Computed values

According to r2SCAN meta-GGA, a neutral vacancy on the radium sublattice in MnRaN3 (space group Cmcm, No. 63) (supercell of 30 atoms) has an average DOS within approximately ±0.4 eV of the Fermi level of 0.382 states/eV per atom.
At the HSE06 hybrid DFT level, the (110) MoTi3Si4 surface (space group Cmc21, No. 36) (film thickness 11.7 Å) shows an average DOS within approximately ±0.2 eV of the Fermi level of 0.468 states/eV per atom.
According to DFT (PBEsol), a (001) film of Ru2Co3 (about 13 Å thick ({110} on the underlying cubic axes)) has an average DOS within approximately ±0.2 eV of the Fermi level of 1.498 states/eV per atom, a spin polarization near E_F of -16.27 % and a maximum site-projected spin moment of 1.462 μ_B.
According to r2SCAN meta-GGA, a neutral iron-on-cobalt antisite defect in CoFeSb4 (space group P2/m, No. 10) (24-atom supercell, elemental reference states) (remark: doubtful: it includes the strain energy of another functional's geometry) has a formation energy E_f of 0.60 eV.
According to DFT-LDA, a neutral Ga-on-In antisite (site 3 of 3) in In3Ga5As8 (space group Pm) (32-atom cell) has a theoretical ε(lowest unoccupied) − ε(highest occupied) of 0.024 eV.
According to HSE06 hybrid DFT, Sn2BaO3 (space group Cmcm, No. 63) has a lattice parameter a of 6.290 Å, a lattice parameter b of 9.756 Å, a c lattice constant of 8.157 Å, a crystal density of 5.609 g cm⁻³, a mean NN distance of 2.173 Å and an average nearest-neighbor distance around Ba (CN = 5) of 2.735 Å.
At the SevenNet-l3i5 (machine-learned potential) level, the (110) Cu4Pt surface (space group I4/mmm, No. 139) (film thickness 7.7 Å) shows a surface energy per unit area of 1.65 J/m².
According to revPBE0, a neutral vacancy on the zinc sublattice (next to 3 S and 1 Se) in ordered Hg0.5Zn0.5S0.75Se0.25 (space group Pm, No. 6) (supercell of 32 atoms) has a theoretical largest gap near E_F of 1.637 eV, a theoretical ε(lowest unoccupied) − ε(highest occupied) of 0.000 eV, a net spin magnetization integrated over the cell of 0.000 μ_B and a maximum site-projected spin moment of 0.004 μ_B.
At the MS-B86bl level, vanadium on the titanium site (site 1 of 3) in Ti5ZrC6 (space group P-3m1, No. 164) (x_V = 20%) shows an average DOS within approximately ±0.4 eV of the Fermi level of 0.227 states/eV per atom.
At the rev-vdW-DF2 level, the (11-20) Hg2La surface (space group P6/mmm, No. 191) (film thickness 5.0 Å) shows an average DOS within approximately ±0.2 eV of the Fermi level of 1.337 states/eV per atom.
At the r2SCAN meta-GGA level, the (010) AlMnSi surface (space group Pnma, No. 62) (film thickness 9.1 Å) (remark: doubtful: it includes the strain energy of another functional's geometry) shows a surface energy per unit area of 2.13 J/m².
According to SevenNet-0 (machine-learned potential), Cu3NiCo (space group Imm2, No. 44) has a mixing energy relative to Co2Cu3 and Ni2Cu3 in the Immm structure of 24.45 meV per atom.
At the SCAN level, Nb2V3Al (space group R-3m) (remark: doubtful: it includes the strain energy of another functional's geometry) shows a ΔH_f of -0.16 eV atom⁻¹.
At the DFT (PBEsol) level, Sn2Ni3CoY4 (space group Cm, No. 8) shows a ΔH_f of -0.58 eV atom⁻¹.
According to HSE12, NiRh5 (space group P4/mmm, No. 123) has an average DOS within approximately ±0.2 eV of the Fermi level of 0.704 states/eV per atom.
According to DFT (PBEsol), silicon on the gallium site in Ga2PdRhLa (space group I-4m2, No. 119) (substitution level 1/10) has a substitutional energy of -0.57 eV.
At the r2SCAN meta-GGA level, BiAgF4 (space group I41md, No. 109) shows a theoretical energy gap of 3.35 eV.
At the r2SCAN meta-GGA level, CoIrTiSi (space group F-43m, No. 216) (remark: not the ground state) shows a lattice parameter a of 5.933 Å.
At the r2SCAN meta-GGA level, the (010) IrP2 surface (space group P21/c, No. 14) (film thickness 5.8 Å) shows a mean NN distance of 2.229 Å, a slab thickness between the outermost nuclei of 4.375 Å and a minimum atomic pair distance r_min of 2.196 Å.
According to HSE06 hybrid DFT, IrFeTa6 (space group Pm-3, No. 200) has an average DOS within approximately ±0.4 eV of the Fermi level of 0.391 states/eV per atom.
At the DFT (PBEsol) level, Ga4CoRh3 (space group P4/mmm, No. 123) shows an average DOS within approximately ±0.4 eV of the Fermi level of 0.417 states/eV per atom, a spin polarization near E_F of 3.80 % and a maximum site-projected spin moment of 0.448 μ_B.
According to HSE06 hybrid DFT, Nb substituting for Ta in HfTaN (space group P4/nmm) (1 in 8) (remark: doubtful: it includes the strain energy of another functional's geometry) has a substitutional energy of -0.02 eV.
At the DFT (PBEsol) level, a neutral vacancy on the carbon sublattice in ZrHfC (space group P3m1, No. 156) (27-atom supercell, elemental reference states) shows a formation energy E_f of 2.64 eV.
According to r2SCAN+SOC, the (11-20) ordered Sr0.5Ca0.5AuZn surface (space group P-3m1, No. 164) (film thickness 11.3 Å) has a work function φ of 3.34 eV.